Computed values

β-Ga₂O₃, defect pair of an oxygen vacancy and carbon incorporated on the oxygen sublattice, O sites with 3 Ga ligands, mean bond length 1.91 Å, and 4 Ga ligands, mean bond length 2.01 Å, net spin moment 1 μB when the charge is -1 and 0 μB when it is -2, metastable geometry at charge -2 by hybrid DFT (HSE06) (remark: one charge is never the lowest (negative U); such barriers missed their lab check, and real ones can be far lower) → classical electron capture barrier at charge -1 from the configuration coordinate diagram 0.13 eV, Marcus barrier for electron capture in charge state -1 0.12 eV